Calculated properties

At the PBE0-D3(BJ)/SMD//B3LYP-D4 level, Si-Si cleavage by F⁻(aq) in SiGe modeled as the SiF3-Si(SiH3)(GeH3)2 cluster (with 3 extra explicit water molecules and 1 M etchant, via an associative route) (remark: this method missed its lab check; in ωB97M-V/SMD it lies below a neighboring minimum, so is no barrier from that side) shows a Gibbs energy of the fourth transition state relative to the separated reactants (H transfer, 25 °C) of 3.8 kJ/mol.
According to r²SCAN-D4/SMD//B3LYP-D4, the breaking of the Sc-O bond in a cluster model of Sc2O3, Sc(OH)F(H2O)-OSc(OH)2(H2O), on reaction with HF2⁻ in the aqueous phase (3 additional explicit water molecules, 1 M etchant, pathway in which the metal first binds the incoming group) (remark: this method missed its lab check; includes the metal's uptake of water; the metal may hold too few waters; forms with a further bridge, which can be much lower, were left out) has a Gibbs energy of the fourth transition state relative to the separated reactants (Sc-O breaks, 25 °C) of -101.3 kJ/mol and a Gibbs energy of the product complex relative to the separated reactants (25 °C) of -128.0 kJ/mol.